Crystal, Space group, Functional, Remark, Stiffness matrix element C11 [GPa], Stiffness matrix element C12 [GPa], Stiffness matrix element C13 [GPa], Stiffness matrix element C33 [GPa], Stiffness matrix element C44 [GPa]
Fe5Pt, "R-3m, no. 166", MACE-MPA-0 (machine-learned potential), not the ground state; doubtful: it relaxed to a cell whose proportions differ from the given one's by over 8%, 70.02, 85.57, 95.91, 145.0, 35.83